DFT results

AsP, 2D sheet, in-plane strain: +0.75%, biaxial; PET-OMat-S (machine-learned potential); strain-induced change in total energy 0.942 meV atom⁻¹; mean normal membrane stress (tension positive) 0.476 N/m
ordered Si₀.₅Ge₀.₂₅Sn₀.₂₅ (P3m1, No. 156), -1% biaxial strain parallel to (0001); SevenNet-0 (machine-learned potential); strain-induced change in total energy 1.697 meV atom⁻¹; ⟨σ∥⟩ (tension positive) -1.125 GPa
NbWSi₄ (P2₁/m, No. 11), +2.4% biaxial strain parallel to (001); MACE-MPA-0 (machine-learned potential); strain-induced change in total energy 24.94 meV atom⁻¹; ⟨σ∥⟩ (tension positive) 11.17 GPa
Ga2TeSe (R3m), -0.75% biaxial strain in the (0001) plane; MACE-MPA-0+D3(BJ) (machine-learned potential); strain-induced change in total energy 0.798 meV atom⁻¹; ⟨σ∥⟩ (tension positive) -0.638 GPa
ordered GaTe₀.₂₅Se₀.₇₅ (P3m1, No. 156), -3% equibiaxial strain in (0001), other strain components zero; RPBE+D3; strain-induced change in total energy 17.57 meV atom⁻¹; ⟨σ∥⟩ (tension positive) -3.647 GPa
ordered Ge₀.₂₅Si₀.₇₅ (R3m, No. 160), +2.4% biaxial strain parallel to (0001); PBEsol (remark: doubtful); strain-induced change in total energy 14.55 meV atom⁻¹
PtCo₂NiB₄ (Pm, No. 6), -1.5% biaxial strain parallel to (100); PET-OMat-S (machine-learned potential); strain-induced change in total energy 4.398 meV atom⁻¹; ⟨σ∥⟩ (tension positive) -5.532 GPa
Cu₆GaSn (Pmm2, No. 25), +0.8% biaxial strain parallel to (001); PBEsol; strain-induced change in total energy 0.879 meV atom⁻¹; ⟨σ∥⟩ (tension positive) 1.484 GPa
hcp Ru, +2.25% biaxial strain parallel to (10-10); EAM (force field); strain-induced change in total energy 13.24 meV atom⁻¹; ⟨σ∥⟩ (tension positive) 8.712 GPa
Ti2TaAl3 (Pmmm), +2% biaxial strain in the (100) plane; SevenNet-0 (machine-learned potential); strain-induced change in total energy 4.307 meV atom⁻¹; ⟨σ∥⟩ (tension positive) 2.127 GPa
LiBGeO₄ (I-4, No. 82), +3% [110]/[001] shear strain; MACE-MPA-0+D3(BJ) (machine-learned potential); strain-induced change in total energy 2.050 meV atom⁻¹; shear stress τ 2.158 GPa
Ga₃P₂Sb (I-4m2, No. 119), -4.5% equibiaxial strain in (110), other strain components zero; PET-MAD-S 1.6+D3(BJ) (machine-learned potential); strain-induced change in total energy 50.97 meV atom⁻¹; ⟨σ∥⟩ (tension positive) -8.994 GPa